orthorhombic Er4Co4BC3 (Fmmm, orthorhombic) | DFT (PBEsol) | mean distance from B to its 2 nearest neighbours 1.859 Å